According to HSE06 on r2SCAN geometries, an O atom (bonded to 1 Ga and 2 Zn; 3.06 Å from the defect) at an O vacancy (charge 0; the missing O was bonded to 1 In, 1 Ga and 1 Zn; nearest metals Zn at 1.4 Å, Ga at 1.7 Å, In at 1.9 Å, Zn at 2.8 Å and Zn at 3.4 Å) in amorphous InGaZnO4 with a low mass density of 5.53 g cm⁻³ (remark: such values missed their lab check; a learned potential made the glass) has an oxygen-17 quadrupolar coupling C_Q of 4.80 MHz.